DFT results

formula & case & theory & remark & lowest removal energy found among the sites, with any ligands supplied by the surface [eV] \\
\hline
initially unpassivated iridium (100) surface with chlorine adsorbed to an areal density of 3.4 atoms/nm² & removal of one surface atom as IrCl3(g), 1.18 nm² cell & rev-vdW-DF2//r2SCAN+rVV10 & not checked against measurements; an upper bound & 7.63 \\
initially bare ZrN(100), after adsorbing 4.8 O per nm² & removal of one surface atom as Zr(g), 0.84 nm² cell & r2SCAN+rVV10 & not checked against measurements; a rebuilt layer, which a real surface needn't reach; an upper bound & 10.31 \\
Ge(100)-(2×1):H (one H on each dimer atom) with 6.3 H per nm² replaced by F & removal of one surface atom as GeF2(g), 1.28 nm² cell & r2SCAN+rVV10 & not checked against measurements; an upper bound & 2.93 \\
HCl/4H-SiC(11-20) at 7.5 HCl nm⁻², from the clean surface & removal of one surface atom as CCl4(g), 1.07 nm² cell & r2SCAN+rVV10 & not checked against measurements; an upper bound & 14.26 \\
hydroxylated, reconstructed tetragonal SrTiO3(001) with a SrO termination, twofold Sr-bridging OH and lattice OH, following replacement of 3.3 OH per nm² by F & removal of one surface atom as SrF2(g), 1.21 nm² cell & HSE06//r2SCAN+rVV10 & not checked against measurements; an upper bound & 3.99 \\
AlN(0001) with 75% of the surface Al atoms terminated by OH and 25% by H2O, after adsorption of 4.0 HCl/nm² & removal of one surface atom as AlCl3(g), 1.00 nm² cell & HSE06//r2SCAN+rVV10 & not checked against measurements; a rebuilt layer, which a real surface needn't reach; an upper bound; the polar slab has an unscreened field; the starting surface has a lower form & 3.12 \\
clean rutile TiO2(110) surface after O → 2 Br exchange at 5.2 O sites per nm² & removal of one surface atom as TiBr4(g), 1.15 nm² cell & rev-vdW-DF2//r2SCAN+rVV10 & not checked against measurements; a rebuilt layer, which a real surface needn't reach; an upper bound; sensitive to the slab's thickness & 1.85 \\
initially bare Si(100), with buckled dimers (p(2×2)), after adsorbing 10.2 I per nm² & removal of one surface atom as SiI4(g), 1.18 nm² cell & HSE06//r2SCAN+rVV10 & not checked against measurements; a rebuilt layer, which a real surface needn't reach; an upper bound & 0.36 \\
initially unpassivated rhodium (111) surface with oxygen adsorbed to an areal density of 5.4 atoms/nm² & removal of one surface atom as RhO2(g), 0.75 nm² cell & RPBE//r2SCAN+rVV10 & not checked against measurements; an upper bound; its electronic state is in doubt; r2SCAN+rVV10's magnetism here may be an artefact & 5.01 \\
surface obtained by adsorbing 7.7 HBr per nm² on bare a-InGaZnO4 & removal of one surface atom as InBr3(g), 1.16 nm² cell & rev-vdW-DF2//r2SCAN+rVV10 & not checked against measurements; a rebuilt layer, which a real surface needn't reach; an upper bound; one patch of a glass that a learned potential made & 2.16 \\
initially bare Ag(111), after adsorbing 13.9 H per nm² & removal of one surface atom as AgH(g), 0.86 nm² cell & rev-vdW-DF2//r2SCAN+rVV10 & not checked against measurements; an upper bound & 2.74 \\
W(110), with half a layer of O in threefold hollows (2×1), after adsorbing 21.2 F per nm² & removal of one surface atom as WOF4(g), 1.13 nm² cell & r2SCAN+rVV10 & not checked against measurements; a rebuilt layer, which a real surface needn't reach; an upper bound & 0.60 \\